First-principles data

Crystal; Space group; Case; Functional; Formation energy per atom [eV per atom]
LiPdAuZn; F-43m; -; r²SCAN; -0.50
Tm3W2O3S4Cl3; P3, trigonal; -; vdW-DF-cx; -2.35
TaMoN; P4/nmm, tetragonal; -; optB86b-vdW; -0.90
Li3NbO4; P21/m; -; r2SCAN+rVV10; -2.62
CsNb2HO5; P41212; no spin; r²SCAN; -2.44
RaGaGeH; P3m1; -; r²SCAN; -0.52
Zr3Re2In; P4/mmm; -; r²SCAN; -0.35
AlPSe4; I222, orthorhombic; -; r2SCAN+rVV10; -0.45